When Ag2FeBr4 [Cmmm] is calculated with DFT-PBEsol, the D(E) averaged from about 0.4 eV below to about 0.4 eV above E$_F$ is 0.464 states/eV per atom, the degree of spin polarisation around E$_F$ is -97.68 % and the largest single-site spin moment (m$_{max}$) is 3.490 μB.
When Ti2MoNi [Cmmm] is calculated with HISS, the D(E) averaged from about 0.4 eV below to about 0.4 eV above E$_F$ is 0.565 states/eV per atom.
When PtPdNb$_6$ [Pm$\bar{3}$, cubic] is calculated with WC, the D(E) averaged from about 0.4 eV below to about 0.4 eV above E$_F$ is 1.110 states/eV per atom.
When ZnNb$_2$Hf$_2$ [I4/mmm, tetragonal] is calculated with DFT-r2SCAN, the D(E) averaged from about 0.4 eV below to about 0.4 eV above E$_F$ is 0.926 states/eV per atom and the highest phonon frequency at q = 0 for the cell used in the calculation is 224.1 1/cm.
We ran LDA (VWN) on PtMn [P4/mmm] (+1.6% uniaxial strain along [001]) (remark: doubtful: the run may have ended in a false, metastable or unconverged electronic or spin state) and found that its D(E) averaged from about 0.4 eV below to about 0.4 eV above E$_F$ is 0.638 states/eV per atom and its largest single-site spin moment (m$_{max}$) is 3.554 μB. As measured, unstrained PtMn (P4/mmm) has an ordered moment of 4.3 μB (for Mn, neutron diffraction).
We ran DFT-HSE06 on TiTa2Nb3N6 [P3m1] and found that its D(E) averaged from about 0.4 eV below to about 0.4 eV above E$_F$ is 0.199 states/eV per atom.
When Ag$_8$Zr$_3$Hf [Immm, orthorhombic] is calculated with DFT-PBEsol, the D(E) averaged from about 0.4 eV below to about 0.4 eV above E$_F$ is 0.510 states/eV per atom.
When Au$_2$CuSbSe$_4$ [I$\bar{4}$, tetragonal] is calculated with DFT (LDA), the D(E) averaged from about 0.4 eV below to about 0.4 eV above E$_F$ is 0.422 states/eV per atom.
We ran DFT-HSE06 on In4PN2Sb [Pm] and found that its D(E) averaged from about 0.4 eV below to about 0.4 eV above E$_F$ is 0.107 states/eV per atom, its highest phonon frequency at q = 0 for the cell used in the calculation is 508.4 1/cm and its alloy formation enthalpy from the Pmm2 parent compounds In$_4$N$_3$Sb and In$_4$P$_3$Sb is 32.50 meV atom⁻¹.
We ran DFT (LDA) on Sn$_2$Cu$_4$S$_2$Te$_3$Se [P1, triclinic] and found that its D(E) averaged from about 0.4 eV below to about 0.4 eV above E$_F$ is 0.318 states/eV per atom.
When Sc2HfN2 [Immm] is calculated with TPSS, the D(E) averaged from about 0.4 eV below to about 0.4 eV above E$_F$ is 0.465 states/eV per atom.
We ran DFT-r2SCAN on Mn$_4$Mg$_4$SiGe$_3$ [I4mm, tetragonal] and found that its D(E) averaged from about 0.4 eV below to about 0.4 eV above E$_F$ is 0.484 states/eV per atom, its degree of spin polarisation around E$_F$ is -11.41 %, its highest phonon frequency at q = 0 for the cell used in the calculation is 309.7 1/cm, its largest single-site spin moment (m$_{max}$) is 3.536 μB and its alloy formation enthalpy from the P4/nmm parent compounds MgMnSi and MgMnGe is 3.438 meV atom⁻¹.
We ran r2SCAN+rVV10 on ScZr$_5$C$_3$ [Cm, monoclinic] and found that its D(E) averaged from about 0.4 eV below to about 0.4 eV above E$_F$ is 0.489 states/eV per atom and its alloy formation enthalpy from the R$\bar{3}$m parent compounds Sc$_2$C and Zr$_2$C is -6.675 meV atom⁻¹.
We ran DFT (LDA) on Mo$_3$Ta [Immm, orthorhombic] and found that its D(E) averaged from about 0.4 eV below to about 0.4 eV above E$_F$ is 0.532 states/eV per atom.
We ran DFT-HSE06 on GaZn$_3$Mn$_4$Si$_4$ [Amm2, orthorhombic] and found that its D(E) averaged from about 0.4 eV below to about 0.4 eV above E$_F$ is 0.277 states/eV per atom, its degree of spin polarisation around E$_F$ is -20.40 % and its largest single-site spin moment (m$_{max}$) is 3.850 μB.
We ran DFT-r2SCAN on Au$_5$Nb [P2/m, monoclinic] and found that its D(E) averaged from about 0.4 eV below to about 0.4 eV above E$_F$ is 0.713 states/eV per atom.